Calculated properties

InSH (space group P-6m2) | DFT (LDA) | DOS near EF (about ±0.2 eV) 0.310 states/eV per atom | ⟨vF⟩ 5.557 10⁵ m/s
CuPd (space group R-3m) | OFR2 | DOS near EF (about ±0.2 eV) 0.483 states/eV per atom | ⟨vF⟩ 6.097 10⁵ m/s
Cd2Al4Ca3 (space group P-62m) | PBEsol+SOC (remark: doubtful) | DOS near EF (about ±0.2 eV) 0.453 states/eV per atom
PbCdRhIr (space group F-43m), constrained to the IrRhCdGa lattice | DFT-HSE06 | DOS near EF (about ±0.2 eV) 0.416 states/eV per atom | ⟨vF⟩ 5.226 10⁵ m/s
PdZr2N (space group R-3m), constrained to the Ti2PdN lattice | TM | DOS near EF (about ±0.2 eV) 0.524 states/eV per atom | ⟨vF⟩ 4.054 10⁵ m/s
SrGe2 (space group R-3m) | DFT-PBEsol | DOS near EF (about ±0.2 eV) 0.173 states/eV per atom | ⟨vF⟩ 4.743 10⁵ m/s | Hill-averaged shear modulus GH 38.16 GPa | aggregate Young's modulus Y (VRH) 91.50 GPa | elastic stiffness constant C11 99.96 GPa | elastic stiffness constant C12 25.76 GPa
CsVTe3 (space group C2221) | DFT-PBEsol | DOS near EF (about ±0.2 eV) 0.288 states/eV per atom | Hill-averaged shear modulus GH 10.33 GPa | aggregate Young's modulus Y (VRH) 26.25 GPa | ν (Hill average) 0.270 | vL (polycrystal) 2.377 km/s | transverse acoustic velocity vT in polycrystalline form 1.333 km/s
AlMo5 (space group Cmmm), constrained to the Ta5Al lattice | r2SCAN-L | DOS near EF (about ±0.2 eV) 1.015 states/eV per atom
LaCeIr2Ga6 (space group Amm2), +2% biaxial strain in the (001) plane | HISS | DOS near EF (about ±0.2 eV) 0.498 states/eV per atom | strain energy per atom 4.915 meV per atom | mean biaxial stress (tension positive) 2.039 GPa
W5Ta2Ti (space group I4/mmm) | r2SCAN+SOC | DOS near EF (about ±0.2 eV) 0.819 states/eV per atom
Cr3Ge (space group Pm-3n), -4.5% (111) biaxial strain | v2-sregTM | DOS near EF (about ±0.2 eV) 0.734 states/eV per atom
ZrHf2Mg2 (space group I4/mmm) | DFT-r2SCAN | DOS near EF (about ±0.2 eV) 0.648 states/eV per atom
Pt8Mn (space group I4/mmm) | MS-PBEl | DOS near EF (about ±0.2 eV) 1.067 states/eV per atom | DOS spin polarization near EF 20.16 % | highest spin moment of any atom 3.958 μ_B
HfTiMoAg (space group P4mm) | WC | DOS near EF (about ±0.2 eV) 0.827 states/eV per atom | ⟨vF⟩ 3.663 10⁵ m/s
B2 GaCo (space group Pm-3m) | r2SCAN+SOC | DOS near EF (about ±0.2 eV) 0.625 states/eV per atom | ⟨vF⟩ 2.634 10⁵ m/s | ħω_p (directional average) 4.072 eV | ρ × λ (directional average) 15.71 10⁻¹⁶ Ω m²
Y2HfNbSi2 (space group P-4m2) | DFT-r2SCAN | DOS near EF (about ±0.2 eV) 0.716 states/eV per atom | ħω_p (directional average) 2.573 eV | intraband plasma frequency ωp (E ∥ ab) 2.852 eV | ħω_p,c 1.897 eV | ρ × λ (directional average) 25.23 10⁻¹⁶ Ω m² | in-plane ρλ product 20.34 10⁻¹⁶ Ω m²